DFT results

1. Al2Ge2O7 (space group C2/c): DFT-r2SCAN root-mean-square displacement of oxygen atoms along a at 298 K 0.086 Å, root mean square displacement (RMSD) of O along the crystallographic b axis at 298 K 0.082 Å, root mean square atomic displacement (O, ∥ c, 298 K) 0.089 Å
2. TiCu2 (space group Cmcm): DFT-r2SCAN root-mean-square displacement of titanium atoms along a at 298 K 0.071 Å, root mean square displacement (RMSD) of Ti along the crystallographic b axis at 298 K 0.074 Å, root mean square atomic displacement (Ti, ∥ c, 298 K) 0.078 Å, root-mean-square displacement of copper atoms along a at 298 K 0.076 Å, root mean square displacement (RMSD) of Cu along the crystallographic b axis at 298 K 0.080 Å, root mean square atomic displacement (Cu, ∥ c, 298 K) 0.084 Å
3. K₄La₃NpSe₈ (space group R3̄m): r2SCAN+rVV10 root mean square atomic displacement (K, ∥ c, 298 K) 0.120 Å, square root of the mean-square displacement (MSD) of K along an axis normal to c at 298 K 0.136 Å, root mean square atomic displacement (La, ∥ c, 298 K) 0.109 Å, square root of the mean-square displacement (MSD) of La along an axis normal to c at 298 K 0.088 Å, root mean square atomic displacement (Np, ∥ c, 298 K) 0.105 Å, square root of the mean-square displacement (MSD) of Np along an axis normal to c at 298 K 0.089 Å
4. Al₂CrO₅ (space group C2/c): r2SCAN+U root-mean-square displacement of oxygen atoms along a at 298 K 0.064 Å, root mean square displacement (RMSD) of O along the crystallographic b axis at 298 K 0.060 Å, root mean square atomic displacement (O, ∥ c, 298 K) 0.063 Å
5. MgCdTe2 (space group P-4m2): r2SCAN+rVV10 root mean square atomic displacement (Mg, ∥ c, 298 K) 0.143 Å, square root of the mean-square displacement (MSD) of Mg along an axis normal to c at 298 K 0.144 Å, root mean square atomic displacement (Cd, ∥ c, 298 K) 0.154 Å, square root of the mean-square displacement (MSD) of Cd along an axis normal to c at 298 K 0.150 Å, root mean square atomic displacement (Te, ∥ c, 298 K) 0.131 Å, square root of the mean-square displacement (MSD) of Te along an axis normal to c at 298 K 0.131 Å
6. Sr3Ga4O9 (space group P-1): DFT-r2SCAN root-mean-square displacement of oxygen atoms along a at 298 K 0.110 Å, root mean square displacement (RMSD) of O along the crystallographic b axis at 298 K 0.101 Å, root mean square atomic displacement (O, ∥ c, 298 K) 0.102 Å
7. strontium diiodide (space group Pnma): r2SCAN+rVV10 root-mean-square displacement of strontium atoms along a at 298 K 0.144 Å, root mean square displacement (RMSD) of Sr along the crystallographic b axis at 298 K 0.139 Å, root mean square atomic displacement (Sr, ∥ c, 298 K) 0.140 Å, root-mean-square displacement of iodine atoms along a at 298 K 0.139 Å, root mean square displacement (RMSD) of I along the crystallographic b axis at 298 K 0.154 Å, root mean square atomic displacement (I, ∥ c, 298 K) 0.137 Å
8. Sr₂YBiO₆ (space group P2₁/c): DFT-r2SCAN root-mean-square displacement of bismuth atoms along a at 298 K 0.056 Å, root mean square displacement (RMSD) of Bi along the crystallographic b axis at 298 K 0.055 Å, root mean square atomic displacement (Bi, ∥ c, 298 K) 0.055 Å, root-mean-square displacement of oxygen atoms along a at 298 K 0.092 Å, root mean square displacement (RMSD) of O along the crystallographic b axis at 298 K 0.094 Å, root mean square atomic displacement (O, ∥ c, 298 K) 0.095 Å